Pd$_{13}$Tl$_{3}$ [Pmm2, orthorhombic], (412)-oriented surface
functional: r²SCAN
r2SCAN E$_{ads}$(H$_{2}$O, molecular): -0.43 eV

Ta$_{2}$WAu [P4/nmm, tetragonal], (110)-oriented surface
functional: r²SCAN
r2SCAN E$_{ads}$(H$_{2}$O, molecular): -1.04 eV

Fe$_{3}$Co$_{2}$Al$_{3}$ [R3m, rhombohedral], (11$\bar{2}$0)-oriented surface
functional: r²SCAN
r2SCAN E$_{ads}$(H$_{2}$O, molecular): -0.55 eV

Cu2GaS3 [Cc], (31-1) surface
functional: r²SCAN
r2SCAN E$_{ads}$(H$_{2}$O, molecular): -0.94 eV

Ba$_{2}$Bi$_{12}$Te$_{21}$ [R$\bar{3}$, rhombohedral], (0001)-oriented surface
functional: r²SCAN
r2SCAN E$_{ads}$(H$_{2}$O, molecular): -0.42 eV

Rb$_{2}$MgAlGe$_{2}$ [Pmma, orthorhombic], (100)-oriented surface
functional: r²SCAN
r2SCAN E$_{ads}$(H$_{2}$O, molecular): -0.81 eV

ScTi$_{4}$N$_{5}$ [Immm, orthorhombic], (010)-oriented surface
functional: r²SCAN
r2SCAN E$_{ads}$(H$_{2}$O, molecular): -0.63 eV

Ni$_{3}$Si$_{2}$ [Cmcm, orthorhombic], (100)-oriented surface
functional: r²SCAN
r2SCAN E$_{ads}$(H$_{2}$O, molecular): -0.49 eV

Sc$_{5}$Se$_{6}$S$_{2}$ [R$\bar{3}$m, rhombohedral], (01$\bar{1}$2)-oriented surface
functional: r²SCAN
r2SCAN E$_{ads}$(H$_{2}$O, molecular): -0.96 eV

Ru$_{3}$GeSi$_{2}$ [Pmma, orthorhombic], (001)-oriented surface
functional: r²SCAN
r2SCAN E$_{ads}$(H$_{2}$O, molecular): -0.24 eV

MgCuGaSn$_{3}$As$_{6}$ [P2$_{1}$, monoclinic], (001)-oriented surface
functional: r²SCAN
r2SCAN E$_{ads}$(H$_{2}$O, molecular): -1.12 eV

NiPt [P6$_{3}$/mmc, hexagonal], (10$\bar{1}$0)-oriented surface
functional: r²SCAN
r2SCAN E$_{ads}$(H$_{2}$O, molecular): -0.63 eV

Au$_{3}$Ti$_{6}$N$_{4}$ [R3m, rhombohedral], (0001)-oriented surface
functional: r²SCAN
r2SCAN E$_{ads}$(H$_{2}$O, molecular): -0.26 eV

ordered PbMg$_{0.5}$Zn$_{3.5}$SnO$_{4}$ [P1, triclinic], (001)-oriented surface
functional: r²SCAN
r2SCAN E$_{ads}$(H$_{2}$O, molecular): -1.03 eV

ScPdB$_{3}$ [P$\bar{6}$m2, hexagonal], (0001)-oriented surface
functional: r²SCAN
r2SCAN E$_{ads}$(H$_{2}$O, molecular): -0.43 eV

MnP-type WP, (101)-oriented surface
functional: r²SCAN
r2SCAN E$_{ads}$(H$_{2}$O, molecular): -0.77 eV

Ti$_{3}$Co$_{4}$Ga [R$\bar{3}$m, rhombohedral], (11$\bar{2}$0)-oriented surface
functional: r²SCAN
r2SCAN E$_{ads}$(H$_{2}$O, molecular): -0.93 eV

Zr$_{16}$N$_{17}$ [R$\bar{3}$m, rhombohedral], (0001)-oriented surface
functional: r²SCAN
r2SCAN E$_{ads}$(H$_{2}$O, molecular): -0.40 eV

LiMgMnIn$_{12}$Ga$_{2}$As$_{16}$ [C2, monoclinic], (011)-oriented surface
functional: r²SCAN
r2SCAN E$_{ads}$(H$_{2}$O, molecular): -1.15 eV

Tl$_{13}$Sb$_{5}$O$_{2}$ [P$\bar{1}$, triclinic], (001)-oriented surface
functional: r²SCAN
r2SCAN E$_{ads}$(H$_{2}$O, molecular): -0.57 eV

Co$_{3}$Pt$_{4}$Si [Cmmm, orthorhombic], (010)-oriented surface
functional: r²SCAN
r2SCAN E$_{ads}$(H$_{2}$O, molecular): -0.41 eV

Na2PdPtCuAg [P21/m], (010) surface
functional: r²SCAN
r2SCAN E$_{ads}$(H$_{2}$O, molecular): -0.68 eV

Hf$_{2}$TiC$_{2}$ [C2/m, monoclinic], (010)-oriented surface
functional: r²SCAN
r2SCAN E$_{ads}$(H$_{2}$O, molecular): -0.76 eV

Ru$_{3}$Ir [P6$_{3}$/mmc, hexagonal], (0001)-oriented surface
functional: r²SCAN
r2SCAN E$_{ads}$(H$_{2}$O, molecular): -0.55 eV